Simulation summary

When a dilute Ni solute in cubic Co in P4₁32 is calculated with r2SCAN meta-GGA, the enthalpy of solution of Ni substituting for Co is 0.00 eV, the solution energy of Ni on the Co site at saturation is 0.09 eV and the volume change per Ni atom substituting for Co is 0.0 Å^3.